Simulation summary

[ωB97M-V/SMD//B3LYP-D4 with 12 explicit outer waters] water-solvated H2S, singlet; ligand, in any protonation state: sulfide: average total IAO charge on the outer-sphere water molecules = -0.02 e
[ωB97M-V/SMD//B3LYP-D4 with 12 explicit outer waters] water-solvated C2H8N2, singlet; ligand, in any protonation state: ethylenediamine (remark: a structure keeps a stray imaginary mode): average total IAO charge on the outer-sphere water molecules = -0.23 e
[ωB97M-V/SMD//B3LYP-D4 with 12 explicit outer waters] [WO(OH)2(H2O)3]²⁺ complex in water, octahedral coordination, spin singlet: average total IAO charge on the outer-sphere water molecules = 0.87 e
[ωB97M-V/SMD//B3LYP-D4 with 12 explicit outer waters] [Hf(OH)(H2O)7]³⁺ dissolved in water, singlet complex with a dodecahedral structure: average total IAO charge on the outer-sphere water molecules = 0.89 e
[ωB97M-V/SMD//B3LYP-D4 with 12 explicit outer waters] aqueous C4H8NO4⁺, singlet, protonated at amine N and carboxyl O ×2; ligand, in any protonation state: iminodiacetate: average total IAO charge on the outer-sphere water molecules = 0.29 e
[ωB97M-V/SMD//B3LYP-D4 with 12 explicit outer waters] [Bi(OH)2(H2O)4]+ in aqueous media, roughly octahedral, singlet: average total IAO charge on the outer-sphere water molecules = 0.13 e
[ωB97M-V/SMD//B3LYP-D4 with 12 explicit outer waters] aqueous C6H10NO6⁺, singlet, protonated at amine N and carboxyl O ×3; ligand, in any protonation state: nitrilotriacetate: average total IAO charge on the outer-sphere water molecules = 0.32 e
[ωB97M-V/SMD//B3LYP-D4 with 12 explicit outer waters] [Bi(OH)(H2O)5]²⁺ complex in water, pentagonal pyramidal, singlet: average total IAO charge on the outer-sphere water molecules = 0.49 e
[ωB97M-V/SMD//B3LYP-D4 with 12 explicit outer waters] aqueous [Ca(OH)(H2O)6]⁺, capped trigonal prismatic, singlet: average total IAO charge on the outer-sphere water molecules = 0.18 e
[ωB97M-V/SMD//B3LYP-D4 with 12 explicit outer waters] [Sn(OH)4(H2O)2] in aqueous solution, octahedral coordination, spin singlet: average total IAO charge on the outer-sphere water molecules = -0.07 e
[ωB97M-V/SMD//B3LYP-D4 with 12 explicit outer waters] [Ir(OH)5(H2O)]- (solvent: water), octahedral coordination, spin doublet: average total IAO charge on the outer-sphere water molecules = -0.39 e
[ωB97M-V/SMD//B3LYP-D4 with 12 explicit outer waters] [Cu(OH)4]²⁻ in aqueous solution, square planar, doublet: average total IAO charge on the outer-sphere water molecules = -0.85 e